DFT results

Within GGA-PBEsol, rhombohedral ScAg2NaCl6 (R3, no. 146) is found to have a static k value of 10.0.